4-cation-layer unsupported (101) slab of anatase TiO2 (space group I41/amd), 2×1 cell, with 1 × (O replaced by 2 Cl) on each face per 39 Å² cell | r2SCAN+rVV10 (remark: not checked against measurements) | surface stress component parallel to the 7.55 Å lattice vector (positive = tensile) 1.01 N/m | surface stress σs perpendicular to the 7.55 Å cell vector (negative if compressive) 0.44 N/m | absolute in-plane shear surface stress parallel to the 7.55 Å cell edge 0.16 N/m